PBEsol gives TaNbMo8 (Cmmm) (remark: doubtful: it relaxed to a cell whose proportions differ from the given one's by over 8%) a cell volume per atom of 15.7 Å^3/atom. HSE12+SOC predicts that HfPtNiZn (F-43m) (+1% biaxial strain in the (111) plane) has a cell volume per atom of 15.3 Å^3/atom. SevenNet-0 (machine-learned potential) gives Li2CdGeS3Se (Cm) a cell volume per atom of 22.6 Å^3/atom. PBEsol gives GaTaO4 (gallium tantalate) (F-43m) a cell volume per atom of 25.0 Å^3/atom. r2SCAN gives NiPdIn2 (P4/mmm) a cell volume per atom of 16.4 Å^3/atom. LDA predicts that In4Se3S (R3m) (+1% biaxial strain in the (0001) plane) has a cell volume per atom of 27.7 Å^3/atom. r2SCAN predicts that Sr2Bi2O7 (Imma) has a cell volume per atom of 15.2 Å^3/atom. MS-B86bl gives LaScOs (P4/nmm) a cell volume per atom of 23.4 Å^3/atom. PET-OMat-S (machine-learned potential) gives Mg3HgTe4 (P-43m) (-1.5% uniaxial strain along [001]) a cell volume per atom of 35.0 Å^3/atom. PBEsol predicts that KAgCdSeS (P-1) has a cell volume per atom of 26.7 Å^3/atom. HISS+SOC predicts that Na2CaHfTe4 (P2/m) (-0.8% biaxial strain in the (001) plane) has a cell volume per atom of 30.4 Å^3/atom. PBEsol gives Ti3S (Cmcm) a cell volume per atom of 14.6 Å^3/atom.